r2SCAN+rVV10 gives monoclinic Bi$_{2}$SO$_{5}$ in Cc, No. 9 a formation energy of -1.47 eV per atom. r2SCAN+rVV10 gives orthorhombic Ti$_{2}$Ni$_{3}$Bi$_{3}$ in Fdd2, No. 43 a formation energy of -0.25 eV per atom. HSE06 predicts that monoclinic Sc$_{2}$MoO$_{5}$ in P2$_{1}$/c, No. 14 has a formation energy of -3.00 eV per atom. r2SCAN+rVV10 predicts that monoclinic As$_{2}$TeS$_{2}$ in P2$_{1}$/c, No. 14 has a formation energy of -0.12 eV per atom. r2SCAN predicts that orthorhombic CuSi$_{2}$ in Cmcm, No. 63 has a formation energy of 0.17 eV per atom. r2SCAN+rVV10 predicts that Si3As2Se3 in P-1 has a formation energy of -0.29 eV per atom. r2SCAN gives cubic YScF$_{6}$ in Fm-3m, No. 225 a formation energy of -4.32 eV per atom. r2SCAN+U predicts that orthorhombic GaTiO$_{3}$ in Pca2$_{1}$, No. 29 has a formation energy of -2.71 eV per atom.